First-principles data

Task: estimate the DFT (PBEsol) result for trigonal intermetallic GdCuCd [P31m].
Answer: a-axis length 7.345 Å and lattice parameter c 3.932 Å

Task: estimate the DFT (r2SCAN) result for B at the C position in hexagonal MgCN$_{2}$ [P6$_{3}$/mmc] (12.5% B).
Answer: a-axis length 3.254 Å, lattice parameter c 9.502 Å, average distance from the dopant site to its 2 nearest neighbors 1.324 Å and relative change in mean atomic volume 0.301 %

Task: estimate the r2SCAN+rVV10 result for Sb at the W position (site 3 of 3) in orthorhombic W$_{3}$MoS$_{2}$Te$_{6}$ [Pmm2] (1 in 6).
Answer: a-axis length 3.472 Å, unit-cell parameter b 14.22 Å, lattice parameter c 6.007 Å, average distance from the dopant site to its 6 nearest neighbors 2.958 Å and relative change in mean atomic volume 3.521 %

Task: estimate the DFT (r2SCAN) result for Pt at the Ir position (next to 12 Ir) in hexagonal intermetallic RuIr$_{3}$ [P$\bar{6}$m2] (1 in 27).
Answer: a-axis length 2.725 Å, lattice parameter c 8.760 Å, average distance from the dopant site to its 12 nearest neighbors 2.749 Å and relative change in mean atomic volume 0.231 %

Q: What does DFT (r2SCAN) give for In4Ga2AlAs7 [Cm]?
A: The a-axis length is 7.252 Å, the unit-cell parameter b is 4.187 Å and the lattice parameter c is 24.12 Å.

Q: What does DFT (r2SCAN) give for Bi at the Te position (next to 1 Hg, 1 Mg and 2 Zn) in monoclinic magnesium mercury zinc telluride Mg$_{2}$HgZnTe$_{4}$ [Pm] (1 in 16)?
A: The a-axis length is 7.879 Å, the unit-cell parameter b is 4.527 Å, the lattice parameter c is 7.902 Å, the average distance from the dopant site to its 4 nearest neighbors is 2.799 Å and the relative change in mean atomic volume is 0.330 %.

Q: What does DFT (PBEsol) give for Ta2WV3C6 [P-1]?
A: The a-axis length is 3.034 Å, the unit-cell parameter b is 5.208 Å and the lattice parameter c is 7.989 Å.

Q: What does DFT (r2SCAN) give for Y substituting for Sr in SrRhAs [P63/mmc] (1 in 8)?
A: The a-axis length is 4.182 Å, the lattice parameter c is 8.969 Å, the average distance from the dopant site to its 12 nearest neighbors is 3.225 Å and the relative change in mean atomic volume is -2.028 %.

Task: estimate the DFT (r2SCAN) result for hexagonal intermetallic Cu$_{3}$Sn$_{2}$Bi [P6$_{3}$/mmc].
Answer: a-axis length 4.230 Å, lattice parameter c 15.14 Å, mass per unit volume 9.017 g/cc, mean NN distance 2.605 Å and shortest nearest-neighbor distance 2.474 Å

Task: estimate the DFT (r2SCAN) result for Bi at the Se position in orthorhombic Cd$_{3}$Se$_{2}$Te [Imm2] (1 in 10).
Answer: a-axis length 4.484 Å, unit-cell parameter b 13.25 Å, lattice parameter c 6.344 Å, average distance from the dopant site to its 4 nearest neighbors 2.842 Å and relative change in mean atomic volume 1.780 %

Task: estimate the DFT (r2SCAN) result for Ca at the Cd position in chalcopyrite CdSiAs$_{2}$ (1 in 8).
Answer: a-axis length 5.996 Å, lattice parameter c 10.81 Å, average distance from the dopant site to its 4 nearest neighbors 2.776 Å and relative change in mean atomic volume 1.442 %

Q: What does DFT (r2SCAN) give for rhombohedral intermetallic Zr$_{2}$Nb$_{3}$Fe [R$\bar{3}$m]?
A: The a-axis length is 5.603 Å and the lattice parameter c is 12.31 Å.

Task: estimate the DFT (r2SCAN) result for hexagonal intermetallic SrPt$_{6}$Ga$_{4}$ [P$\bar{6}$m2].
Answer: a-axis length 7.321 Å and lattice parameter c 3.965 Å

Task: estimate the DFT (r2SCAN) result for CaZrIr2 [P4/mmm].
Answer: a-axis length 3.239 Å and lattice parameter c 7.175 Å

Q: What does DFT (r2SCAN) give for Al at the In position (8-fold site) in tetragonal intermetallic IrIn$_{3}$ [P4$_{2}$/mnm] (1 in 24)?
A: The a-axis length is 7.029 Å, the lattice parameter c is 7.194 Å, the average distance from the dopant site to its 8 nearest neighbors is 2.919 Å and the relative change in mean atomic volume is -1.144 %.

Task: estimate the DFT (r2SCAN) result for triclinic In$_{4}$N$_{2}$PAs [P1].
Answer: a-axis length 3.858 Å, unit-cell parameter b 6.698 Å and lattice parameter c 6.848 Å

Task: estimate the DFT (r2SCAN) result for Cu at the Cd position (site 2 of 3) in rhombohedral cadmium zinc telluride Cd$_{3}$Zn$_{4}$Te$_{7}$ [R3m] (1 in 9).
Answer: a-axis length 4.417 Å, lattice parameter c 76.54 Å, average distance from the dopant site to its 4 nearest neighbors 2.561 Å and relative change in mean atomic volume -1.766 %

Task: estimate the r2SCAN+D3(BJ) result for trigonal HfSnS$_{3}$Te [P3m1].
Answer: a-axis length 3.737 Å and lattice parameter c 12.42 Å

Q: What does r2SCAN+D3(BJ) give for Sb at the S position in demicheleite-(Cl) (BiSCl) (25% Sb)?
A: The a-axis length is 8.069 Å, the unit-cell parameter b is 3.971 Å, the lattice parameter c is 10.30 Å, the average distance from the dopant site to its 3 nearest neighbors is 3.012 Å and the relative change in mean atomic volume is 6.043 %.

Task: estimate the DFT (r2SCAN) result for hexagonal intermetallic Ba$_{3}$Ga$_{5}$ [P6$_{3}$/mmc].
Answer: a-axis length 5.988 Å and lattice parameter c 14.18 Å

Q: What does DFT (PBEsol) give for tetragonal intermetallic Hf$_{3}$ZrMn$_{2}$ [P4/mmm]?
A: The a-axis length is 3.150 Å and the lattice parameter c is 10.50 Å.

Q: What does DFT (r2SCAN) give for In3Ga5P8 [Fmm2]?
A: The a-axis length is 7.934 Å, the unit-cell parameter b is 7.937 Å and the lattice parameter c is 22.52 Å.

Q: What does DFT (r2SCAN) give for Lu at the Ta position in theta-TaN [P$\bar{6}$m2] (1 in 18)?
A: The a-axis length is 2.950 Å, the lattice parameter c is 2.887 Å, the average distance from the dopant site to its 6 nearest neighbors is 2.300 Å and the relative change in mean atomic volume is 1.014 %.

Task: estimate the DFT (r2SCAN) result for Fe at the Si position in cubic chromium silicide Cr$_{3}$Si [Pm$\bar{3}$n] (25% Fe).
Answer: a-axis length 4.489 Å, average distance from the dopant site to its 12 nearest neighbors 2.517 Å and relative change in mean atomic volume 0.598 %